Computed values

Q: What does HSE06 ΔSCF on r²SCAN+rVV10 geometries give for a surface Zn atom (bonded to 3 O, and to F of the adsorbate; 0.1 Å above the adsorbate-free surface's top heavy atom; Zn-O 1.96 to 2.09 Å, Zn-adsorbate F 1.90 Å) beside reacted NF3 (split into FN (on O) and 2 × F (on Zn)) on bare wurtzite ZnO(10-10) (coverage 0.75 per nm²) (remark: its lab check passed, but had no case like this; its calibration, in a metal, may not carry over; other products may be lower)?
A: The BE(Zn 2p3/2) relative to E_vac of the surface prior to adsorption (single-line experimental calibration) is 1026.95 eV.